DFT results

* InGaZnO₄ with an amorphous structure, O atom (neighbours Ga at 1.82 Å (which has 4 O), Zn at 1.92 Å (4 O), Zn at 2.01 Å (4 O); 3.04 Å from the defect) at an O vacancy holding two H (charge 0; as two H on metals; the missing O was bonded to 1 Ga and 3 Zn; nearest metals Zn at 1.7 Å, Zn at 1.9 Å, Zn at 2.5 Å, Ga at 3.1 Å and In at 3.4 Å): HSE06 on r2SCAN geometries (remark: such values missed their lab check; a learned potential made the glass) NQCC C_Q for ¹⁷O 4.97 MHz, quadrupole asymmetry parameter η 0.83
* amorphous InGaZnO_x (In/Ga/Zn molar ratio 5/1/6), O atom (bonded to 3 In and 1 Zn; 3.55 Å from the defect) at an O vacancy (charge +2; the missing O was bonded to 2 In and 1 Zn; nearest metals Zn at 2.1 Å, In at 2.4 Å, In at 2.4 Å, Zn at 3.0 Å and In at 3.3 Å): HSE06 on r2SCAN geometries (remark: such values missed their lab check; a learned potential made the glass; includes a lasting rearrangement of the glass) NQCC C_Q for ¹⁷O -2.08 MHz
* amorphous In-Ga-Zn oxide (In:Ga:Zn = 3:1:2), O atom (bonded to 2 In and 1 Zn at 1.92 to 2.10 Å), defect-free, quenched sample 1: LAK on r2SCAN geometries (remark: such values missed their lab check; a learned potential made the glass) NQCC C_Q for ¹⁷O 3.65 MHz
* amorphous InGaZnO_x (In/Ga/Zn molar ratio 1/1/4), O atom (bonded to 4 Zn at 1.96 to 2.05 Å), defect-free, quenched sample 3: HSE06 on r2SCAN geometries (remark: such values missed their lab check; a learned potential made the glass) NQCC C_Q for ¹⁷O 4.20 MHz
* indium zinc oxide (amorphous, 1 In per 1 Zn), O atom (bonded to 3 In and 1 Zn at 1.93 to 2.48 Å), defect-free, quenched sample 1: r2SCAN with semicore states (remark: such values missed their lab check; a learned potential made the glass) NQCC C_Q for ¹⁷O -2.06 MHz
* indium zinc oxide (amorphous, 5 In per 1 Zn), O atom (bonded to 4 In; 3.57 Å from the defect) at interstitial H (charge -1; as H on metal; nearest metals In at 1.9 Å, In at 2.3 Å, Zn at 2.6 Å, Zn at 2.9 Å and In at 3.2 Å): r²SCAN (remark: such values missed their lab check; a learned potential made the glass; usually not the lowest form at this charge) NQCC C_Q for ¹⁷O -2.36 MHz, quadrupole asymmetry parameter η 0.74
* amorphous InGaZnO_x (In/Ga/Zn molar ratio 3/1/1), O atom (bonded to 1 In, 1 Ga and 2 Zn at 1.92 to 2.17 Å), defect-free, quenched sample 2: r²SCAN (remark: such values missed their lab check; a learned potential made the glass) NQCC C_Q for ¹⁷O -2.32 MHz, quadrupole asymmetry parameter η 0.79
* amorphous In-Ga oxide (In:Ga = 3:1), O atom (bonded to 3 In and 1 Ga at 1.91 to 2.34 Å), defect-free, quenched sample 2: LAK on r2SCAN geometries (remark: such values missed their lab check; a learned potential made the glass) NQCC C_Q for ¹⁷O 2.31 MHz
* amorphous InGaZnO_x (In/Ga/Zn molar ratio 1/3/6), O atom (bonded to 3 Ga and 1 Zn; 2.97 Å from the defect) at an O vacancy (charge 0; the missing O was bonded to 1 Ga and 3 Zn; nearest metals Ga at 1.6 Å, Zn at 1.6 Å, Zn at 1.9 Å, Zn at 2.5 Å and Zn at 3.3 Å): LAK on r2SCAN geometries (remark: such values missed their lab check; a learned potential made the glass) NQCC C_Q for ¹⁷O -2.23 MHz
* amorphous In2O3, O atom (bonded to 3 In at 2.00 to 2.14 Å), defect-free, quenched sample 1: HSE06 on r2SCAN geometries (remark: such values missed their lab check; a learned potential made the glass) NQCC C_Q for ¹⁷O 5.64 MHz
* amorphous InGaZnO_x (In/Ga/Zn molar ratio 4/2/3), O atom (of a hydroxyl; neighbours In at 2.08 Å (which has 5 O), In at 2.10 Å (6 O); H at 1.013 Å; 1.01 Å from the defect) at interstitial H (charge -1; as a hydroxyl; nearest metals In at 2.6 Å, In at 2.7 Å, In at 2.8 Å, In at 2.8 Å and Zn at 3.1 Å): LAK on r2SCAN geometries (remark: such values missed their lab check; a learned potential made the glass; it may ionize in a larger cell; metals trap two of the electrons, and in HSE06 such forms are almost never as stable as charge +1; includes a lasting rearrangement of the glass) NQCC C_Q for ¹⁷O 5.57 MHz, quadrupole asymmetry parameter η 0.56
* amorphous In-Ga-Zn oxide (In:Ga:Zn = 2:1:1), O atom (bonded to 2 In and 1 Ga; 2.77 Å from the defect) at interstitial H (charge -1; as H on metal; nearest metals Zn at 1.6 Å, In at 2.1 Å, Ga at 2.7 Å, Zn at 2.8 Å and In at 3.2 Å): r²SCAN (remark: such values missed their lab check; a learned potential made the glass; usually not the lowest form at this charge) NQCC C_Q for ¹⁷O 4.23 MHz, quadrupole asymmetry parameter η 0.33
* Ga₂O₃ with an amorphous structure, O atom (bonded to 3 Ga at 1.85 to 2.06 Å), defect-free, quenched sample 1: r2SCAN with semicore states (remark: such values missed their lab check; a learned potential made the glass) NQCC C_Q for ¹⁷O 5.23 MHz
* amorphous InGaZnO_x (In/Ga/Zn molar ratio 1/3/2), O atom (bonded to 2 Ga; to 1 In and 2 Ga without the defect; 2.54 Å from the defect) at interstitial H (charge -1; as a hydroxyl; nearest metals Ga at 2.4 Å, Ga at 2.4 Å, In at 2.6 Å, In at 2.6 Å and Ga at 3.0 Å): HSE06 on r2SCAN geometries (remark: such values missed their lab check; a learned potential made the glass; it may ionize in a larger cell; metals trap two of the electrons, and in HSE06 such forms are almost never as stable as charge +1) NQCC C_Q for ¹⁷O -4.71 MHz
* indium gallium oxide (amorphous, 1 In per 5 Ga), O atom (bonded to 1 In and 2 Ga; 3.51 Å from the defect) at interstitial H (charge -1; as a hydroxyl; nearest metals Ga at 2.5 Å, In at 2.6 Å, Ga at 2.7 Å, Ga at 3.0 Å and Ga at 3.1 Å): HSE06 on r2SCAN geometries (remark: such values missed their lab check; a learned potential made the glass; metals trap two of the electrons, and in HSE06 such forms are almost never as stable as charge +1) NQCC C_Q for ¹⁷O 4.88 MHz
* gallium zinc oxide (amorphous, 1 Ga per 2 Zn), O atom (bonded to 2 Ga and 1 Zn; 3.55 Å from the defect) at an O vacancy (charge +2; the missing O was bonded to 1 Ga and 2 Zn; nearest metals Zn at 2.5 Å, Zn at 2.5 Å, Ga at 2.9 Å, Ga at 3.1 Å and Ga at 3.4 Å): HSE06 on r2SCAN geometries (remark: such values missed their lab check; a learned potential made the glass; includes a lasting rearrangement of the glass) NQCC C_Q for ¹⁷O 5.79 MHz
* indium gallium oxide (amorphous, 1 In per 1 Ga), O atom (bonded to 1 In and 2 Ga; 2.96 Å from the defect) at an O vacancy (charge 0; the missing O was bonded to 3 Ga; nearest metals Ga at 1.5 Å, Ga at 1.7 Å, Ga at 2.5 Å, In at 3.0 Å and Ga at 3.3 Å): r²SCAN (remark: such values missed their lab check; a learned potential made the glass) NQCC C_Q for ¹⁷O 5.79 MHz, quadrupole asymmetry parameter η 0.40
* gallium zinc oxide (amorphous, 2 Ga per 1 Zn), O atom (bonded to 2 Ga and 1 Zn at 1.83 to 1.98 Å) (the higher in coupling of 2 such), defect-free, quenched sample 2: HSE06 on r2SCAN geometries (remark: such values missed their lab check; a learned potential made the glass) NQCC C_Q for ¹⁷O 5.61 MHz
* indium zinc oxide (amorphous, 2 In per 1 Zn), O atom (bonded to 3 In and 1 Zn at 1.99 to 2.28 Å), defect-free, quenched sample 2: r²SCAN (remark: such values missed their lab check; a learned potential made the glass) NQCC C_Q for ¹⁷O -0.96 MHz, quadrupole asymmetry parameter η 0.20
* amorphous In-Ga-Zn oxide (In:Ga:Zn = 1:4:1), O atom (bonded to 1 In and 2 Ga at 1.82 to 2.11 Å), defect-free, quenched sample 2: LAK on r2SCAN geometries (remark: such values missed their lab check; a learned potential made the glass) NQCC C_Q for ¹⁷O 3.22 MHz
* amorphous InGaZnO_x (In/Ga/Zn molar ratio 2/1/3), O atom (bonded to 1 In, 1 Ga and 2 Zn; 3.35 Å from the defect) at an O vacancy (charge 0; the missing O was bonded to 1 In, 1 Ga and 2 Zn; nearest metals Zn at 1.7 Å, In at 1.7 Å, Ga at 2.0 Å, Zn at 2.4 Å and Zn at 3.5 Å): HSE06 on r2SCAN geometries (remark: such values missed their lab check; a learned potential made the glass; it may ionize in a larger cell; includes a lasting rearrangement of the glass) NQCC C_Q for ¹⁷O -2.76 MHz
* amorphous In-Zn oxide (In:Zn = 1:2), O atom (bonded to 1 In and 2 Zn; 3.74 Å from the defect) at interstitial H (charge -1; as a hydroxyl; nearest metals Zn at 2.5 Å, Zn at 2.5 Å, In at 2.5 Å, Zn at 2.6 Å and Zn at 2.8 Å): r²SCAN (remark: such values missed their lab check; a learned potential made the glass; metals trap two of the electrons, and in HSE06 such forms are almost never as stable as charge +1) NQCC C_Q for ¹⁷O 3.47 MHz, quadrupole asymmetry parameter η 0.66
* amorphous InGaZnO_x (In/Ga/Zn molar ratio 10/1/1), O atom (bonded to 3 In; 3.46 Å from the defect) at an O vacancy holding one H (charge +1; as H on metal; the missing O was bonded to 3 In and 1 Zn; nearest metals In at 2.1 Å, In at 2.2 Å, Zn at 2.4 Å, In at 2.8 Å and In at 3.4 Å): LAK on r2SCAN geometries (remark: such values missed their lab check; a learned potential made the glass; the sign means little, as η is near 1) NQCC C_Q for ¹⁷O -2.29 MHz
* amorphous InGaZnO_x (In/Ga/Zn molar ratio 2/1/2), O atom (bonded to 1 In and 3 Zn at 1.99 to 2.20 Å), defect-free, quenched sample 1: r²SCAN (remark: such values missed their lab check; a learned potential made the glass) NQCC C_Q for ¹⁷O -1.45 MHz, quadrupole asymmetry parameter η 0.42